First-principles data

[r2SCAN] Pt5Y in Cmmm: avg. Bader charge (Y) = 1.80 e, avg. Bader charge (Pt) = -0.36 e
[r2SCAN] Co5Rh in C2/m: total magnetic moment per atom = 1.79 μB/atom
[r2SCAN] AuHf6Sn2 in P-62m: imaginary part of the dielectric constant due to interband transitions at 3 eV = 12, imaginary part of the dielectric constant due to interband transitions at 5 eV = 9.3
[r²SCAN+rVV10] La2AgSb4 in P-4m2: 400–700 nm absorption cross section per volume of a sphere in water in the small-particle limit = 18 μm²/μm³, 700–1350 nm absorption cross section per volume of a sphere in water in the small-particle limit = 8.0 μm²/μm³
[r2SCAN] BaLiPuS3 in Cmcm: effective electron mass in the a direction = 3.8 mₑ, electron mass parallel to the b-axis = 35 mₑ
[r2SCAN] SrAu4Sn12 in Im-3: electric field gradient Vzz at Sr = 0.00 ×10²¹ V/m², electric field gradient Vzz at Sn = -7.05 ×10²¹ V/m², quadrupole asymmetry parameter for tin = 0.69
[r²SCAN+rVV10] AlBaSe4Y in P2_1/m: avg. Bader charge (Ba) = 1.50 e, avg. Bader charge (Y) = 1.99 e, avg. Bader charge (Al) = 2.25 e, avg. Bader charge (Se) = -1.43 e
[r2SCAN] scheelite-type O4ScV: elastic constant C16 = 34.0 GPa